First-principles data

compound & case & theory & d$_{min}$(Si–Co), adsorbate Si to surface Co [Å] & shortest Si(adsorbate)–Si(surface) bond length [Å] & d$_{min}$(H–Si), adsorbate H to surface Si [Å] & longest Si-H bond length in the adsorbate [Å] & longest Si–Si bond in the adsorbed species [Å] \\
\hline
SiH3SiH2SiH2 adsorbed on Si-terminated CoSi2(111) precovered with 1.8 PF3 per nm² & 1.12 nm² cell & rev-vdW-DF2 & 2.27 & 2.49 & 1.75 & 1.66 & 2.36 \\